DFT results

Compound  Case  Theory  Remark  Stable charge with the Fermi level at the VBM of orthorhombic Hf0.5Zr0.5O2 [e]  Stable charge with the Fermi level at the CBM of orthorhombic Hf0.5Zr0.5O2 [e]
interstitial O near the interface of orthorhombic Hf0.5Zr0.5O2(100) on amorphous SiO2  0.4 Å into the orthorhombic Hf0.5Zr0.5O2 from interface 1, bonded to 1 Hf + 2 O at charge +2, bonded to 1 Hf + 1 Si + 1 Zr at charge -2  r2SCAN  one site in one model; shallow levels aren't counted; the defect moves or rebonds away from this site  2  -2